DFT results

Hf4RhZn in P4/mmm by r2SCAN -> resistivity × MFP, worst axis 24.4 ×10⁻¹⁶ Ω m²
Li2Sr3In in P-3m1 by r2SCAN -> resistivity × MFP, worst axis 39.1 ×10⁻¹⁶ Ω m²
Ti6VRh5 in Immm by r2SCAN -> resistivity × MFP, worst axis 24.4 ×10⁻¹⁶ Ω m²
MgCuSi in P4/nmm by r2SCAN -> resistivity × MFP, worst axis 18.2 ×10⁻¹⁶ Ω m²
BaRh3Ge2 in Imma by r2SCAN -> resistivity × MFP, worst axis 43.9 ×10⁻¹⁶ Ω m²
Sr2Pt3AuGa4 in P-4m2 by r2SCAN -> resistivity × MFP, worst axis 31.6 ×10⁻¹⁶ Ω m²
Sr2Ni3CuGe2 in P3m1 by r2SCAN -> resistivity × MFP, worst axis 259 ×10⁻¹⁶ Ω m²
CaNiIr2Al4 in R-3m by r2SCAN -> resistivity × MFP, worst axis 47.2 ×10⁻¹⁶ Ω m², transport spin polarization 24 %
CaLa2N in R-3m by r2SCAN+rVV10 -> resistivity × MFP, worst axis 72.2 ×10⁻¹⁶ Ω m²
RuPtAg in P4/nmm by r2SCAN -> resistivity × MFP, worst axis 19.1 ×10⁻¹⁶ Ω m²
Fe2TiAl in P4/mmm by r2SCAN -> resistivity × MFP, worst axis 12.9 ×10⁻¹⁶ Ω m², transport spin polarization 58 %
Fe3Ir3Ga2 in Pmmm by r2SCAN -> resistivity × MFP, worst axis 34.6 ×10⁻¹⁶ Ω m²
Hf4ZnAlC2 in P-6m2 by r2SCAN -> resistivity × MFP, worst axis 61.7 ×10⁻¹⁶ Ω m²
MgNi15Ge4 in P4/mmm by r2SCAN -> resistivity × MFP, worst axis 46.7 ×10⁻¹⁶ Ω m², transport spin polarization 25 %
Ca6In5Sn in Cmmm by r2SCAN -> resistivity × MFP, worst axis 17.4 ×10⁻¹⁶ Ω m²
ScHfZr14 in Amm2 by r2SCAN -> resistivity × MFP, worst axis 29.3 ×10⁻¹⁶ Ω m²
Zr2PdAs2 in P6_3/mmc by r2SCAN -> resistivity × MFP, worst axis 54.9 ×10⁻¹⁶ Ω m²
CaNi2O4 in Pnma by r2SCAN+U -> resistivity × MFP, worst axis 115 ×10⁻¹⁶ Ω m², transport spin polarization 100 %
SrRuSn4 in I4/mcm by r2SCAN -> resistivity × MFP, worst axis 70.2 ×10⁻¹⁶ Ω m²
Sc3PtAu2 in P4/mmm by r2SCAN -> resistivity × MFP, worst axis 14.1 ×10⁻¹⁶ Ω m²
Sc9GaAl2 in P4/mmm by r2SCAN -> resistivity × MFP, worst axis 24.1 ×10⁻¹⁶ Ω m², transport spin polarization 23 %
Ti6RuAl in C2/m by r2SCAN -> resistivity × MFP, worst axis 21.9 ×10⁻¹⁶ Ω m²
ordered Sr2.5Ca2.5Mg in C2/m by r2SCAN -> resistivity × MFP, worst axis 28.5 ×10⁻¹⁶ Ω m²
Y2W3Si4 in P2_1/c by r2SCAN -> resistivity × MFP, worst axis 67.2 ×10⁻¹⁶ Ω m²
Hf4Zn in I4/mmm by r2SCAN -> resistivity × MFP, worst axis 25.0 ×10⁻¹⁶ Ω m²
Co2Fe3Sn(PO4)6 in P1 by r2SCAN+U -> resistivity × MFP, worst axis 639 ×10⁻¹⁶ Ω m², transport spin polarization -99 %
URh5Zn2 in I4/mmm by r2SCAN -> resistivity × MFP, worst axis 56.5 ×10⁻¹⁶ Ω m², transport spin polarization -37 %
Ca3Hf2ZrAs6 in C2/m by r2SCAN -> resistivity × MFP, worst axis 88.3 ×10⁻¹⁶ Ω m²
Ta2Rh4Zn3 in C2/m by r2SCAN -> resistivity × MFP, worst axis 32.7 ×10⁻¹⁶ Ω m²
La2NiIn8 in P4/mmm by r2SCAN -> resistivity × MFP, worst axis 30.1 ×10⁻¹⁶ Ω m²
SrRhAg in Imma by r2SCAN -> resistivity × MFP, worst axis 21.6 ×10⁻¹⁶ Ω m²
Sc4IrIn3 in P4/mmm by r2SCAN -> resistivity × MFP, worst axis 33.6 ×10⁻¹⁶ Ω m²